Computed values

1. LaRuGa4 (space group #63): r2SCAN absorption of a small sphere in water (400 to 700 nm) 15 μm²/μm³, absorption of a small sphere in water (700 to 1350 nm) 4.5 μm²/μm³
2. V4Ir2CN (space group #164): r2SCAN absorption of a small sphere in water (400 to 700 nm) 9.5 μm²/μm³, absorption of a small sphere in water (700 to 1350 nm) 3.1 μm²/μm³
3. 1H-CaAlSi (space group P-6m2): r2SCAN absorption of a small sphere in water (400 to 700 nm) 14 μm²/μm³, absorption of a small sphere in water (700 to 1350 nm) 11 μm²/μm³
4. Mg2Rh (space group #139): r2SCAN absorption of a small sphere in water (400 to 700 nm) 25 μm²/μm³, absorption of a small sphere in water (700 to 1350 nm) 6.1 μm²/μm³
5. YIr2Al3 (space group P6/mmm): r2SCAN absorption of a small sphere in water (400 to 700 nm) 20 μm²/μm³, absorption of a small sphere in water (700 to 1350 nm) 5.9 μm²/μm³
6. PdAg5Zn6 (space group #71): r2SCAN absorption of a small sphere in water (400 to 700 nm) 30 μm²/μm³, absorption of a small sphere in water (700 to 1350 nm) 0.57 μm²/μm³
7. Y2RuSi2 (space group P4/mbm): r2SCAN absorption of a small sphere in water (400 to 700 nm) 15 μm²/μm³, absorption of a small sphere in water (700 to 1350 nm) 6.6 μm²/μm³
8. Ca6As2ON (space group P4/mmm): r2SCAN absorption of a small sphere in water (400 to 700 nm) 3.1 μm²/μm³, absorption of a small sphere in water (700 to 1350 nm) 19 μm²/μm³
9. CaRh6Sn3Si (space group #187): r2SCAN absorption of a small sphere in water (400 to 700 nm) 16 μm²/μm³, absorption of a small sphere in water (700 to 1350 nm) 5.0 μm²/μm³
10. Sc2MgHfP4 (space group #10): r2SCAN absorption of a small sphere in water (400 to 700 nm) 13 μm²/μm³, absorption of a small sphere in water (700 to 1350 nm) 3.5 μm²/μm³
11. Pd7Sb3 (space group #12): r2SCAN absorption of a small sphere in water (400 to 700 nm) 21 μm²/μm³, absorption of a small sphere in water (700 to 1350 nm) 5.5 μm²/μm³
12. BaCuSn2Se4 (space group #63): r2SCAN+rVV10 absorption of a small sphere in water (400 to 700 nm) 6.3 μm²/μm³, absorption of a small sphere in water (700 to 1350 nm) 4.5 μm²/μm³